First-principles data

monolayer WSi<sub>2</sub>N<sub>4</sub>/Cu(111) by r²SCAN+rVV10 with HSE06 band edges (remark: this method failed a lab check: a barrier's change between two contacts, against spectra) → E<sub>c</sub> − E<sub>F</sub> at the interface 1.26 eV, E<sub>F</sub> − E<sub>v</sub> at the interface 1.44 eV
film of Ni(111) on B-type pentoxide-structured Nb<sub>2</sub>O<sub>5</sub>(110) by r²SCAN+rVV10 with HSE06 band edges → E<sub>c</sub> − E<sub>F</sub> at the interface 1.10 eV
film of Co<sub>2</sub>MnSi(110) (Fm-3m) on LiBr(110) (Fm-3m), lattice match 2 by r²SCAN+rVV10 with HSE06 band edges (remark: this method failed a lab check: a barrier's change between two metals on one substrate) → E<sub>c</sub> − E<sub>F</sub> at the interface 2.73 eV, E<sub>F</sub> − E<sub>v</sub> at the interface 3.41 eV
P42/nmc Nb4O5(100) on F-43m BeS(110) by r²SCAN+rVV10 with HSE06 band edges (remark: this method failed a lab check: a barrier's change between two metals on one substrate) → E<sub>c</sub> − E<sub>F</sub> at the interface 2.41 eV, E<sub>F</sub> − E<sub>v</sub> at the interface 1.67 eV
film of Au(111) (Fm-3m) on NaInS<sub>2</sub>(10-14) (R-3m) by r²SCAN+rVV10 with HSE06 band edges (remark: this method failed a lab check: a barrier's change between two metals on one substrate) → E<sub>c</sub> − E<sub>F</sub> at the interface 0.930 eV, E<sub>F</sub> − E<sub>v</sub> at the interface 1.87 eV
film of Zr(10-11) (P6<sub>3</sub>/mmc) on AlSb(110) (F-43m) by r²SCAN+rVV10 with HSE06 band edges (remark: this method failed a lab check: a barrier's change between two metals on one substrate) → E<sub>c</sub> − E<sub>F</sub> at the interface 0.913 eV, E<sub>F</sub> − E<sub>v</sub> at the interface 0.641 eV
film of Pt(110) (Fm-3m) on Sb<sub>2</sub>S<sub>3</sub>(100) (Pnma) by r²SCAN+rVV10 with HSE06 band edges (remark: this method failed a lab check: a barrier's change between two metals on one substrate) → E<sub>c</sub> − E<sub>F</sub> at the interface 1.07 eV, E<sub>F</sub> − E<sub>v</sub> at the interface 0.719 eV [experiment: Pt on Sb2S3: Schottky barrier for electrons = 0.59 eV (n-type, chemically deposited polycrystalline film, measured at 1 MHz)]
film of CoSi<sub>2</sub>(110) (Fm-3m) on AlN(11-20) (P6<sub>3</sub>mc) by r²SCAN+rVV10 with HSE06 band edges (remark: this method failed a lab check: a barrier's change between two metals on one substrate) → E<sub>c</sub> − E<sub>F</sub> at the interface 2.52 eV, E<sub>F</sub> − E<sub>v</sub> at the interface 3.13 eV
NiGe/In<sub>2</sub>AsP(001) interface by r²SCAN with HSE06 band edges (remark: this method failed a lab check: a barrier's change between two contacts on one III–V crystal; this method failed a lab check: a barrier's change between two nitrides or other such compounds on Si or Ge) → E<sub>c</sub> − E<sub>F</sub> at the interface -0.0228 eV, E<sub>F</sub> − E<sub>v</sub> at the interface 0.774 eV
Tl/Si(110) interface by r²SCAN with HSE06 band edges → E<sub>c</sub> − E<sub>F</sub> at the interface 0.710 eV, E<sub>F</sub> − E<sub>v</sub> at the interface 0.409 eV
monolayer WSe2 on NbSe2 by r²SCAN+rVV10 with HSE06 band edges (remark: this method failed a lab check: a barrier's change between two contacts, against spectra) → E<sub>c</sub> − E<sub>F</sub> at the interface 1.83 eV, E<sub>F</sub> − E<sub>v</sub> at the interface -0.0834 eV
Gd<sub>3</sub>Si<sub>5</sub>/Si(110) interface by r²SCAN with HSE06 band edges (remark: 4f levels left out) → E<sub>c</sub> − E<sub>F</sub> at the interface 0.416 eV, E<sub>F</sub> − E<sub>v</sub> at the interface 0.703 eV
film of Ir(001) on rutile-structured SnO<sub>2</sub>(100) by r²SCAN+rVV10 with HSE06 band edges → E<sub>c</sub> − E<sub>F</sub> at the interface 0.227 eV
P63/mmc V2AlC(0001) on P63/mmc K3Sb(0001) by r²SCAN+rVV10 with HSE06 band edges (remark: this method failed a lab check: a barrier's change between two metals on one substrate) → E<sub>c</sub> − E<sub>F</sub> at the interface 0.286 eV, E<sub>F</sub> − E<sub>v</sub> at the interface 0.583 eV
Cmcm CaTi2O4(001) on Fdd2 Au2O3(100) by r²SCAN+rVV10 with HSE06 band edges (remark: this method failed a lab check: a barrier's change between two metals on one substrate) → E<sub>c</sub> − E<sub>F</sub> at the interface 1.14 eV, E<sub>F</sub> − E<sub>v</sub> at the interface 1.36 eV
Ru<sub>2</sub>Si/GaP(110) interface by r²SCAN with HSE06 band edges (remark: this method failed a lab check: a barrier's change between two contacts on one III–V crystal; this method failed a lab check: a barrier's change between two nitrides or other such compounds on Si or Ge) → E<sub>c</sub> − E<sub>F</sub> at the interface 1.36 eV, E<sub>F</sub> − E<sub>v</sub> at the interface 0.879 eV
monolayer GaSe/Y(0001) by r²SCAN+rVV10 with HSE06 band edges (remark: the sheet didn't stay whole; this method failed a lab check: a barrier's change between two contacts, against spectra) → E<sub>c</sub> − E<sub>F</sub> at the interface 1.95 eV, E<sub>F</sub> − E<sub>v</sub> at the interface 1.04 eV
film of ScAl<sub>3</sub>(100) (Pm-3m) on ZnF<sub>2</sub>(100) (P4<sub>2</sub>/mnm), lattice match 2 by r²SCAN+rVV10 with HSE06 band edges (remark: this method failed a lab check: a barrier's change between two metals on one substrate) → E<sub>c</sub> − E<sub>F</sub> at the interface 1.10 eV, E<sub>F</sub> − E<sub>v</sub> at the interface 5.05 eV
film of Ag(100) (Fm-3m) on Cu<sub>2</sub>CdGeTe<sub>4</sub>(001) (I-42m) by r²SCAN+rVV10 with HSE06 band edges (remark: this method failed a lab check: a barrier's change between two metals on one substrate) → E<sub>c</sub> − E<sub>F</sub> at the interface 0.131 eV, E<sub>F</sub> − E<sub>v</sub> at the interface 0.394 eV
I4/mcm FeSn2(110) on P-31m SrSb2O6(11-20) by r²SCAN+rVV10 with HSE06 band edges (remark: this method failed a lab check: a barrier's change between two metals on one substrate) → E<sub>c</sub> − E<sub>F</sub> at the interface 1.09 eV, E<sub>F</sub> − E<sub>v</sub> at the interface 3.76 eV
C<sub>49</sub>-TiSi<sub>2</sub>/GaP(001) interface by r²SCAN with HSE06 band edges (remark: this method failed a lab check: a barrier's change between two contacts on one III–V crystal; this method failed a lab check: a barrier's change between two nitrides or other such compounds on Si or Ge) → E<sub>c</sub> − E<sub>F</sub> at the interface 1.27 eV, E<sub>F</sub> − E<sub>v</sub> at the interface 0.965 eV
film of Ir<sub>2</sub>P(110) (Fm-3m) on ZnS(110) (F-43m) by r²SCAN+rVV10 with HSE06 band edges (remark: this method failed a lab check: a barrier's change between two metals on one substrate) → E<sub>c</sub> − E<sub>F</sub> at the interface 1.72 eV, E<sub>F</sub> − E<sub>v</sub> at the interface 1.68 eV
P63/mmc Zr2InN(0001) on R-3m B6P(0001) by r²SCAN+rVV10 with HSE06 band edges (remark: this method failed a lab check: a barrier's change between two metals on one substrate) → E<sub>c</sub> − E<sub>F</sub> at the interface 1.04 eV, E<sub>F</sub> − E<sub>v</sub> at the interface 2.17 eV
film of VH<sub>2</sub>(111) (Fm-3m) on Li<sub>3</sub>As(10-10) (P6<sub>3</sub>/mmc) by r²SCAN+rVV10 with HSE06 band edges (remark: this method failed a lab check: a barrier's change between two metals on one substrate) → E<sub>c</sub> − E<sub>F</sub> at the interface 0.263 eV, E<sub>F</sub> − E<sub>v</sub> at the interface 0.818 eV
film of TiSb<sub>2</sub>(112) (I4/mcm) on AlN(0001)B (P6<sub>3</sub>mc), lattice match 4 by r²SCAN+rVV10 with HSE06 band edges (remark: this method failed a lab check: a barrier's change between two metals on one substrate) → E<sub>c</sub> − E<sub>F</sub> at the interface 2.54 eV, E<sub>F</sub> − E<sub>v</sub> at the interface 3.11 eV
LaSn₃(100) [Pm-3m]/BaSnF₆(01-12) [R-3] stack by r²SCAN+rVV10 with HSE06 band edges (remark: this method failed a lab check: a barrier's change between two metals on one substrate) → E<sub>c</sub> − E<sub>F</sub> at the interface 0.805 eV, E<sub>F</sub> − E<sub>v</sub> at the interface 6.95 eV
film of ScPt<sub>3</sub>(110) (Pm-3m) on GeSe(001) (Pnma) by r²SCAN+rVV10 with HSE06 band edges (remark: this method failed a lab check: a barrier's change between two metals on one substrate) → E<sub>c</sub> − E<sub>F</sub> at the interface 0.673 eV, E<sub>F</sub> − E<sub>v</sub> at the interface 0.659 eV
Ga/Ge(001) interface by r²SCAN with HSE06 band edges (remark: this method failed a lab check: a barrier's change between two nitrides or other such compounds on Si or Ge) → E<sub>c</sub> − E<sub>F</sub> at the interface 0.707 eV, E<sub>F</sub> − E<sub>v</sub> at the interface -0.0541 eV
NiGe on InGaAs2(001) by r²SCAN with HSE06 band edges (remark: this method failed a lab check: a barrier's change between two contacts on one III–V crystal; this method failed a lab check: a barrier's change between two nitrides or other such compounds on Si or Ge) → E<sub>c</sub> − E<sub>F</sub> at the interface -0.0823 eV, E<sub>F</sub> − E<sub>v</sub> at the interface 0.601 eV
film of TiAl(101) on HfO<sub>2</sub>(100) (polar orthorhombic hafnia type) by r²SCAN+rVV10 with HSE06 band edges → E<sub>c</sub> − E<sub>F</sub> at the interface 1.62 eV
monolayer BiOBr/Nb<sub>2</sub>CS<sub>2</sub> by r²SCAN+rVV10 with HSE06 band edges (remark: this method failed a lab check: a barrier's change between two contacts, against spectra) → E<sub>c</sub> − E<sub>F</sub> at the interface 0.832 eV, E<sub>F</sub> − E<sub>v</sub> at the interface 2.28 eV
film of Mo(110) on TiO<sub>2</sub>(101) (rutile type) by r²SCAN+rVV10 with HSE06 band edges → E<sub>c</sub> − E<sub>F</sub> at the interface 0.506 eV